Simulation summary

- β-Si3N4(0001) with 6.0 NH2 and 6.0 NH per nm², etch step (*N)2(*NH)SiF + HF(g) + H2O(g) → (*N)2SiF2···*NH2 + H2O(g) (HF adding across the Si-N back bond (to *NH), with H2O as the proton's relay; biaxially strained by +4%), 1.62 nm² cell: HSE06-D3(BJ)//r²SCAN+rVV10 calculated gap of the thin slab with its surface states (before the step) 4.41 eV, highest occupied level of the slab (before the step, relative to vacuum) -5.15 eV, lowest unoccupied level of the slab (before the step, relative to vacuum) -0.74 eV, calculated gap of the thin slab with its surface states (after the step, with any gaseous product gone) 4.38 eV, highest occupied level of the slab (after the step, with any gaseous product gone, relative to vacuum) -5.18 eV, lowest unoccupied level of the slab (after the step, with any gaseous product gone, relative to vacuum) -0.80 eV
- (101)-oriented α-cristobalite SiO2 with 4.9 single surface silanol groups per square nanometer, etch step (*O)3SiBr + HCl(g) → (*O)2SiBrCl + *OH (HCl breaking the Si-O back bond), A_cell = 1.63 nm²: HSE06-D3(BJ)//r²SCAN+rVV10 calculated gap of the thin slab with its surface states (before the step) 7.19 eV, highest occupied level of the slab (before the step, relative to vacuum) -8.63 eV, lowest unoccupied level of the slab (before the step, relative to vacuum) -1.44 eV, calculated gap of the thin slab with its surface states (at the transition state) 5.73 eV, calculated gap of the thin slab with its surface states (with the products adsorbed) 6.46 eV
- dimerized Si(100)-(2×1) with one terminal Si-Cl bond per dimer atom, etch step (*Si)2(*SiCl)Si• + CH2F2(g) → (*Si)2(*SiCl)SiF + CH2F(g) (the dangling bond taking F from CH2F2), A_cell = 1.18 nm²: HSE06-D3(BJ)//r²SCAN+rVV10 (remark: its electronic state is in doubt; its k-points omit Γ, so the gap may be too wide) calculated gap of the thin slab with its surface states (at the transition state) 0.38 eV
- H-terminated Si(110) (except at the reaction site), reaction SiH2CH3* + H* → SiH2* + CH4(g) (elimination from an adsorbed fragment; the group's CH3 leaves with the other site's H) at two bonded surface atoms (Ge-SiH2CH3 and Ge-H), A_cell = 1.25 nm²: r²SCAN+rVV10 (remark: its k-points omit Γ, so the gap may be too wide; the path's product lies well above the lowest) calculated gap of the thin slab with its surface states (after the step, with any gaseous product gone) 0.94 eV
- H-covered Ge(111) with one adatom bound to each topmost Ge, etch step (*Ge)3GeH + HF(g) + H2O(g) → (*Ge)3GeF + H2(g) + H2O(g) (HF replacing H, with H2O as the proton's relay), A_cell = 1.25 nm²: HSE06-D3(BJ)//r²SCAN+rVV10 (remark: its k-points omit Γ, so the gap may be too wide) calculated gap of the thin slab with its surface states (before the step) 1.82 eV, highest occupied level of the slab (before the step, relative to vacuum) -4.88 eV, lowest unoccupied level of the slab (before the step, relative to vacuum) -3.06 eV, calculated gap of the thin slab with its surface states (at the transition state) 1.81 eV, calculated gap of the thin slab with its surface states (after the step, with any gaseous product gone) 1.81 eV, highest occupied level of the slab (after the step, with any gaseous product gone, relative to vacuum) -5.17 eV